Calculated properties

## In<sub>2</sub>GaN<sub>3</sub> [Cm, No. 8]
PBEsol results
volume: 14 A^3/atom